First-principles data

## hexagonal GaNbTi (P6_3/mmc, No. 194)
r2SCAN results
spectral reflectance R(λ) at 450 nm: 55 %
spectral reflectance R(λ) at 550 nm: 56 %
spectral reflectance R(λ) at 633 nm: 56 %
spectral reflectance R(λ) at 650 nm: 55 %

## CaRu3B2 (P6/mmm)
r2SCAN results
spectral reflectance R(λ) at 450 nm: 36 %
spectral reflectance R(λ) at 550 nm: 47 %
spectral reflectance R(λ) at 633 nm: 48 %
spectral reflectance R(λ) at 650 nm: 50 %